Computed values

orthorhombic CsKAuAs in Ama2
functional: r2SCAN
atomic volume: 33.8 Å3/atom

tetragonal Fe2CoPtNi2 in P4mm, -0.8% biaxial strain parallel to (110)
functional: PET-OMat-S (machine-learned potential)
atomic volume: 12.0 Å3/atom